Q: What does r²SCAN give for CuPd in R3̄m?
A: The DOS near E_F (about ±0.2 eV) is 0.444 states/eV per atom and the Fermi velocity averaged over the Fermi surface is 6.593 10⁵ m/s.

Q: What does r²SCAN give for BaIrP₂Rh in I4̄m2?
A: The DOS near E_F (about ±0.2 eV) is 0.507 states/eV per atom, the G_Hill is 54.90 GPa, the Hill-averaged Young's modulus is 140.0 GPa, the elastic stiffness constant C11 is 222.9 GPa, the elastic stiffness constant C12 is 96.58 GPa and the elastic stiffness constant C13 is 54.29 GPa.

Q: What does r2SCAN-L give for CrCo2 in Cmcm (-2% biaxial strain in the (001) plane)?
A: The DOS near E_F (about ±0.2 eV) is 1.125 states/eV per atom.

Task: estimate the r2SCAN+rVV10 result for BaHfO₆ScSr in F4̄3m.
Answer: DOS near E_F (about ±0.2 eV) 0.674 states/eV per atom

Q: What does LDA give for AgCo in R3̄m (biaxial ε_∥ = +0.8%, (0001) plane)?
A: The DOS near E_F (about ±0.2 eV) is 1.212 states/eV per atom, the Fermi velocity averaged over the Fermi surface is 3.081 10⁵ m/s, the DOS spin polarization near E_F is -74.75 %, the maximum spin magnetic moment on a single atom is 1.666 μB, the magnetocrystalline anisotropy energy E_MCA (positive favors an easy axis) is -0.087 meV atom⁻¹ and the uniaxial magnetocrystalline anisotropy constant K_u (positive for easy axis) is -1.050 MJ/m³.

Task: estimate the AM05 result for Al₅Cr₂TaTi in Cm.
Answer: DOS near E_F (about ±0.2 eV) 0.611 states/eV per atom

Q: What does r²SCAN give for Al₂Ga₂Sc in I4/mmm (remark: doubtful: two programs disagree under PBEsol)?
A: The DOS near E_F (about ±0.2 eV) is 0.445 states/eV per atom.

Q: What does PBEsol give for C₄HfW₂Zr in C2/m (lattice parameters set to ZrW₂TiC₄ values)?
A: The DOS near E_F (about ±0.2 eV) is 0.274 states/eV per atom.